tetragonal Cu2Ti3 in I4/mmm (at 4 GPa) was studied in MACE-MPA-0 (machine-learned potential), where its mean atomic volume equals 15 Å³/atom.
wurtzite AlP in P63mc (-1% biaxial strain in the (0001) plane) was studied in GFN1-xTB (tight binding), where its mean atomic volume equals 21 Å³/atom.
Within r2SCAN, RbCsHgTe in F-43m is found to have a mean atomic volume of 43 Å³/atom.
Rb3ClI2 in P-3m1 was studied in r2SCAN, where its directional harmonic mean hole mass ⟨1/mh*⟩⁻¹ equals 1.506 m₀.